Computed values

| crystal | symmetry | functional | contrast of the mask's dense lines [%] | mask's difference in best focus between two pitches [nm] |
|---|---|---|---|---|
| Mo₂VW₂ | C2/m | Meep, on r²SCAN | 90.5 | 12.8 |
| In₃MnRh₄ | Im3̄m | Meep, on r²SCAN | 97.8 | 5.6 |
| AsCrNi | P6̄2m | Meep, on r²SCAN | 95.7 | 6.3 |
| N₄ScTi₃ | Cmmm | Meep, on r²SCAN | 98.0 | 5.5 |
| Hf2Ni2Si3 | C2/m | Meep, on r²SCAN | 94.0 | 7.0 |
| CoCuN₂Sr₂ | Pmmm | Meep, on r²SCAN | 99.4 | 6.4 |